First-principles data

We ran r2SCAN meta-GGA on AgPd12Ti3 (No. 123) and found that its reflectance at 450 nm is 63 %, its reflectance at 550 nm is 63 %, its reflectance at 633 nm is 67 % and its reflectance at 650 nm is 67 %.
When Hf2Sc2N3 (No. 12) is calculated with r2SCAN meta-GGA, the reflectance at 450 nm is 50 %, the reflectance at 550 nm is 55 %, the reflectance at 633 nm is 52 % and the reflectance at 650 nm is 51 %.
We ran r2SCAN meta-GGA on YRh2PdGa4 (R-3m) and found that its reflectance at 450 nm is 43 %, its reflectance at 550 nm is 50 %, its reflectance at 633 nm is 53 % and its reflectance at 650 nm is 53 %.
When Ga2ZnRh3 (No. 164) is calculated with r2SCAN meta-GGA, the reflectance at 450 nm is 48 %, the reflectance at 550 nm is 49 %, the reflectance at 633 nm is 49 % and the reflectance at 650 nm is 49 %.
We ran r2SCAN meta-GGA on Al3MoZr4 (No. 123) and found that its reflectance at 450 nm is 55 %, its reflectance at 550 nm is 58 %, its reflectance at 633 nm is 55 % and its reflectance at 650 nm is 55 %.
When Ni8SiB2 (C2/m) is calculated with r2SCAN meta-GGA, the reflectance at 450 nm is 51 %, the reflectance at 550 nm is 56 %, the reflectance at 633 nm is 61 % and the reflectance at 650 nm is 62 %.
When Rh3MgSr3 (No. 63) is calculated with r2SCAN meta-GGA, the reflectance at 450 nm is 46 %, the reflectance at 550 nm is 51 %, the reflectance at 633 nm is 50 % and the reflectance at 650 nm is 51 %.
When Cu3BaGe2 (No. 12) is calculated with r2SCAN meta-GGA, the reflectance at 450 nm is 45 %, the reflectance at 550 nm is 51 %, the reflectance at 633 nm is 53 % and the reflectance at 650 nm is 54 %.